Calculated properties

Task: estimate the DFT-r2SCAN result for A-site-ordered perovskite AgCu3V4O12 (100) (outermost layer 4 O, subsurface 4 V and, on the other side, outermost layer AgCu3O4, subsurface 4 O).
Answer: average surface energy 1.01 J m⁻² and mean tensile surface stress τ (in-plane average) -0.8 N/m